DFT results

Compound	Symmetry	System	Theory	Remark	Result
gas-phase dissociative ionization e⁻ + W(CO)5(NMe3) → W(CO)4(NMe3) + CO⁺ + 2 e⁻	-	-	ωB97M-V//ωB97X-D3(BJ)	not checked against measurements	reaction threshold energy from thermochemistry at 0 K 15.86 eV
aqueous [Y(C6H4O7)(H2O)5]⁻	-	dodecahedral, singlet, ligand bound by 1 alcohol O and 2 carboxyl O; ligand, in any protonation state: citrate	B3LYP-D4/C-PCM with 12 explicit outer waters	-	average of the Y–O(alcohol) bond lengths 2.242 Å; mean length of the Y–O bonds to the ligand's carboxyl donors 2.369 Å; mean Y–O(water) bond distance 2.437 Å; number of hydrogen bonds accepted from the solute by outer-shell water molecules 6; total number of HBs accepted from the outer solvating waters 9
hydroxylated MgO(111) at a bridging-OH coverage of 13.1 per nm²	-	band of the antisymmetric N-C stretch of CH3 bonded to N (3 modes per cell) at the reacting site after the step O-H* + Hf(NMe2)4 → O-Hf(NMe2)3* + HNMe2, 0.9 nm² cell	PBEsol	the product may have lower forms	mean length of the bonds involved in the stretch 1.443 Å
the third intermediate in the aqueous cleavage of the Si-P bond of SiH2(OH)-PH2 (a cluster model of phosphorus-doped silicon) by HF with H3O⁺	-	3 further explicit waters, etchant at 1 mol/L, its parts already together, associative path; at this point: adduct	ωB97M-V/SMD//B3LYP-D4	-	bond order (Wiberg) of the Si–P linkage to the departing fragment 0.43; q_IAO(central Si) 1.25 e; IAO partial charge of the leaving phosphorus atom 0.23 e; Wiberg bond order (WBO) of the new silicon–fluorine bond 0.50
surface-fluorinated α-Al2O3(0001), 15.3 F nm⁻²	-	ligand transfer F* + Al(CH3)3 → CH3* + AlF(CH3)2, which hands CH3 to a top Al atom (originally bonded to 3 O and 3 F; already with 1 CH3 in place of as many F), 1.37 nm² cell	RPBE//r2SCAN+rVV10	not checked against measurements; a surface atom is also pulled from its site; other bonds change too	energy of the adsorbed product state with respect to the separated reactants 0.63 eV
HfZrO4	Pc, monoclinic	Hf-site Ga complexed with Hf-site Ga, polar orthorhombic phase, Hf and Zr in alternate (001) planes, charge -2	r2SCAN	-	Q_Zr (Bader, single atom at r = 3.3 Å from the defect centre) 2.67 e; Q_O (Bader, single atom at r = 3.5 Å from the defect centre) -1.32 e; Q_O (Bader, single atom at r = 3.6 Å from the defect centre) -1.27 e; Q_O (Bader, single atom at r = 3.7 Å from the defect centre) -1.32 e; Q_O (Bader, single atom at r = 3.8 Å from the defect centre) -1.31 e; Q_Hf (Bader, single atom at r = 4.3 Å from the defect centre) 2.65 e
homogeneous gas-phase protolytic reaction between WH2Cl3 and H2 producing WH3Cl2 and HCl	-	-	PBE0-D3(BJ)//ωB97X-D3(BJ)	the same calculation in ωB97M-V missed its lab check on activation energies; the saddle lies below the separated products; a structure keeps a stray imaginary mode; strong spin-orbit coupling is left out	enthalpy of the doublet transition state relative to the separated reactants at 298 K 84.1 kJ/mol
β-Si3N4(0001) with 6.0 NH2 and 6.0 NH per nm²	-	reaction N-H* + Ga(NMe2)3 → N-Ga(NMe2)2* + HNMe2 (first ligand exchange), 1.50 nm² cell	r2SCAN+rVV10	-	energy of the slab's highest occupied state with respect to vacuum after reaction and desorption of any gaseous byproduct -4.29 eV; slab LUMO energy relative to vacuum after the reaction step (any gaseous product removed) -0.72 eV; Δμ_⊥ per cell after the step vs. the surface before it (positive outward, any gas product removed) -0.03 e Å
quartz (SiO2)	P3_221, trigonal	Si-site Ga complexed with a Li interstitial, charge -1, spin 1/2, about C1 symmetry, nucleus: Ga with 4 O at 1.85 to 2.11 Å, part of the defect and with the most spin	PBEsol on HSE06 geometries	this charge is never the stable one; the isotropic part lacks core polarization	isotropic hf interaction constant a of ⁶⁹Ga 3723 MHz; dipolar hyperfine coupling T(⁶⁹Ga) (A∥ = A_iso + 2T) 45.3 MHz
reaction 1/2 [RhCl(CO)2]2(g) + 1/2 HCOOH(g) → Rh(s) + 1/2 CO2(g) + 2 CO(g) + HCl(g)	-	-	rev-vdW-DF2	this method missed its lab check, putting depositions too far uphill	Gibbs reaction energy at 200 °C, all gases at 1 bar each -0.15 eV; Gibbs reaction energy at 300 °C, all gases at 1 bar each -0.49 eV
MFM capacitor at V = 0 (film: Pca21 Hf0.5Zr0.5O2 (001), both electrodes: TiN (111) with Ti termination)	-	8 cation planes thick, ordered alloy, rock-salt TiN strained to fit the film, abrupt single-domain model, polarization counted from cubic fluorite, with 1/2 N added for each outermost cation at its top interface, polarized toward the top interface	LDA on r2SCAN+rVV10 geometries	not checked against measurements; a band edge is near the Fermi level in r2SCAN+rVV10, so carriers may spill into the film	through-thickness electric field in the film (positive along P, negative against it) -2.5 MV/cm
GaP	F-43m, cubic	recoiling Ga atom, bonded to 4 P, 144-atom cell at 0 K, kicked about 3° off [100], 53° from pointing at a bonded neighbour, on a line that passes 1.8 Å from the P atom 4.2 Å ahead	r2SCAN molecular dynamics	-	largest single-atom E_kin excluding the struck atom, following a recoil of 6.91 eV 0.9 eV; largest single-atom E_kin excluding the struck atom, following a recoil of 8.29 eV 0.8 eV; largest single-atom E_kin excluding the struck atom, following a recoil of 9.95 eV 0.8 eV; largest single-atom E_kin excluding the struck atom, following a recoil of 11.9 eV 0.9 eV; largest single-atom E_kin excluding the struck atom, following a recoil of 14.3 eV 1.0 eV; largest single-atom E_kin excluding the struck atom, following a recoil of 17.2 eV 2.4 eV
reaction 4 Ti(CH3)Cl3(g) + NH3(g) → TiN(s) + 3 TiCl4(g) + CH3(g) + 3 CH4(g)	-	-	r2SCAN+rVV10//rev-vdW-DF2	this method missed its lab check, putting depositions too far uphill	ΔE_elec of reaction -3.24 eV; Gibbs reaction energy at 200 °C, all gases at 1 bar each -3.95 eV; Gibbs reaction energy at 300 °C, all gases at 1 bar each -4.08 eV; Gibbs reaction energy at 400 °C, all gases at 1 bar each -4.20 eV
m-HfO2	-	O-site Te, charge -1, spin 1/2, on the O site with 3 Hf at a mean 2.08 Å, about C1 symmetry, nucleus: Hf with 7 O at 2.05 to 2.28 Å, 5.45 Å from the atom with the most spin	PBEsol on HSE06 geometries	-	Voronoi atomic spin population ρ 0.007 electrons
W	Im-3m, cubic	Pd–vacancy pair, in the lowest form on its migration path	PBEsol	this method missed its lab check	defect relaxation volume -6.8 Å^3
amorphous InGaZnO4 with 6.9 OH per nm²	-	reaction O-H* + SnMe(NMe2)3 → O-SnMe(NMe2)2* + HNMe2 (first ligand exchange), 1.16 nm² cell	r2SCAN+rVV10	this method missed its lab check on barriers; no saddle was found; one patch of a glass that a learned potential made; the barrier from the intact adsorbed state is unknown	forward energy barrier from the beginning of the minimum-energy path 0.00 eV; overall ΔE‡ including the desorption step (greatest rise from any state to any that follows it) 0.91 eV